Simulation summary

Compound  Functional  Remark  Result
Si0.15625Ge0.84375/Ge on Si0.15625Ge0.84375(001)  HSE06+SOC  -  conduction band offset (Ge relative to Si0.15625Ge0.84375) -0.0326 eV; valence band offset (Si0.15625Ge0.84375 relative to Ge) -0.161 eV; computed bandgap of Si0.15625Ge0.84375 0.903 eV; computed bandgap of Ge 0.710 eV
orthorhombic Cu3Al (001)/cubic YH2 (111)  r2SCAN+rVV10  -  ideal work of separation 1.93 J m⁻²; minimum atom–atom distance between film and substrate 1.73 Å; contact potential V_c 1.92 eV
amorphous SiO2/HfO2 with a mixed-oxide dipole layer (50% Po, 50% Ra)  r2SCAN  a learned potential made the glass  thickness gain 3.46 Å; ΔE per cation vs. crystalline oxide -0.815 eV
interface of Ga0.6875In0.3125Sb with Al0.1875In0.8125Sb on InAs0.375Sb0.625(001)  HSE06+SOC  a layer has next to no gap  conduction band offset (Al0.1875In0.8125Sb relative to Ga0.6875In0.3125Sb) 0.305 eV; valence band offset (Ga0.6875In0.3125Sb relative to Al0.1875In0.8125Sb) 0.109 eV; computed bandgap of Ga0.6875In0.3125Sb 0.0412 eV; computed bandgap of Al0.1875In0.8125Sb 0.455 eV
cubic Ca3SnO (100) deposited on tetragonal Sr4P2O (001)  r2SCAN+rVV10 with HSE06 band edges  -  valence band offset (Ca3SnO relative to Sr4P2O) 2.64 eV; conduction band offset (Ca3SnO relative to Sr4P2O) 0.971 eV
trigonal La2O2Se (0001)/orthorhombic Ta3N5 (023)  r2SCAN+rVV10  -  ideal work of separation 1.28 J m⁻²; minimum atom–atom distance between film and substrate 2.03 Å; interface dipole barrier -1.99 eV
cubic TiRu (110)/rhombohedral RbDyO2 (10-14), lattice match 2  r2SCAN+rVV10  this method failed a lab check: work of separation  ideal work of separation 1.21 J m⁻²
GaAs0.125P0.875/In0.1875Ga0.8125As on GaAs(001)  HSE06+SOC  -  conduction band offset (In0.1875Ga0.8125As relative to GaAs0.125P0.875) -0.272 eV; valence band offset (GaAs0.125P0.875 relative to In0.1875Ga0.8125As) -0.309 eV; computed bandgap of GaAs0.125P0.875 1.61 eV; computed bandgap of In0.1875Ga0.8125As 1.03 eV
P63mc InN(10-10) on P-3m1 La2O3(01-11), fit 3  r2SCAN+rVV10  -  ideal work of separation 1.33 J m⁻²; minimum atom–atom distance between film and substrate 2.08 Å; interface dipole barrier 0.979 eV
hexagonal C (0001)/cubic CeO2 (111)  r2SCAN+rVV10 with HSE06 band edges  this method failed a lab check: a barrier's change between two metals on one substrate  Φ_Bn 1.07 eV; Φ_Bp 2.40 eV
orthorhombic MgTe2O5 (110) deposited on orthorhombic InVO4 (010)  r2SCAN+rVV10 with HSE06 band edges  -  valence band offset (MgTe2O5 relative to InVO4) 1.87 eV; conduction band offset (MgTe2O5 relative to InVO4) 0.497 eV
tetragonal YVO4 (110) deposited on hexagonal AlN (10-10)  r2SCAN+rVV10 with HSE06 band edges  -  valence band offset (YVO4 relative to AlN) -2.39 eV; conduction band offset (YVO4 relative to AlN) -3.58 eV
F-43m BAs(110) on Fm-3m CdF2(111)  r2SCAN+rVV10 with HSE06 band edges  -  valence band offset (BAs relative to CdF2) 4.69 eV; conduction band offset (BAs relative to CdF2) 1.22 eV
GaGeTe on MgAl2Se4  r2SCAN+rVV10 with HSE06 band edges  -  conduction band offset (GaGeTe relative to MgAl2Se4) -0.469 eV
cubic RbBr (100)/tetragonal Bi2MgO6 (100)  r2SCAN+rVV10  -  ideal work of separation 0.440 J m⁻²; minimum atom–atom distance between film and substrate 2.69 Å; interface dipole barrier -2.13 eV
tetragonal TiAl (101)/hexagonal Ru (10-11), lattice match 2  r2SCAN+rVV10  -  ideal work of separation 5.66 J m⁻²; minimum atom–atom distance between film and substrate 2.47 Å; contact potential V_c -0.644 eV